clean (0001) facet of Ru, reaction HfCl4 → HfCl3* + Cl* at a full inhibitor layer of methanethiol (bound by MeSH → CH3S* + ½ H2; 6.3 per nm²), less one molecule per cell,, surface cell area 1.57 nm² by r2SCAN+rVV10 (remark: an unconfirmed saddle; the inhibitors move aside, over an unknown barrier) → reacting Hf-Cl distance at the transition state 3.47 Å, reacting Hf-Ru distance at the transition state 2.87 Å, reacting Cl-Ru distance at the transition state 3.19 Å
clean (110) facet of W, reaction HfCl4 → HfCl3* + Cl* at a full inhibitor layer of hexafluoroacetylacetone (enol) (bound by Hhfac → C5HO2F6* + ½ H2; 2.0 per nm²), less one molecule per cell,, surface cell area 1.48 nm² by r2SCAN+rVV10 → reacting Hf-Cl distance at the transition state 3.34 Å, reacting Cl-W distance at the transition state 2.40 Å